We ran rev-vdW-DF2 on the band of the rock of CH3 bonded to N (the 3rd highest in wavenumber of 3 such; 2 modes per cell) at the reacting site before the step O-H* + (O)2Hf(C5H5)(NMe2)* → (O)3Hf(C5H5)* + HNMe2 (earlier: HfCp(NMe2)3 binds at O-H and loses NMe2 as HNMe2, then the grafted group loses NMe2 as HNMe2 to another O-H) on amorphous SiO2 surface model (OH coverage = 4.1 nm⁻²) (cell covering 1.5 square nanometres) (remark: such values missed their lab check in r2SCAN+rVV10; one small patch, and a learned potential made the glass) and found that its intensity-weighted average harmonic wavenumber is 1044 cm^-1.